monoclinic RbTaO3 (C2/m) / r2SCAN+rVV10 / energy of the self-trapped hole level above the valence band maximum 2.05 eV / stabilisation energy of the self-trapped hole relative to the delocalised hole 0.81 eV / O-site self-trapped hole (STH) level above the valence band edge 2.05 eV
Sr2Sb2O7 (strontium pyroantimonate) (Imma) / r²SCAN / energy of the self-trapped hole level above the valence band maximum 1.53 eV / stabilisation energy of the self-trapped hole relative to the delocalised hole 0.48 eV
AgGa5Se4S4 (P-42m) / r²SCAN / energy of the self-trapped hole level above the valence band maximum 0.18 eV / stabilisation energy of the self-trapped hole relative to the delocalised hole 0.07 eV
SrTiGeO5 (P2_1/c) / r²SCAN / energy of the self-trapped hole level above the valence band maximum 2.29 eV / stabilisation energy of the self-trapped hole relative to the delocalised hole 0.996 eV